Calculated properties

## C12H10CdCl2N2O6 [P21/c, No. 14]
r2SCAN+rVV10 results
formation energy per atom: -0.47 eV per atom

## Ni6Al2B [Fm-3m, No. 225]
r²SCAN results
formation energy per atom: -0.45 eV per atom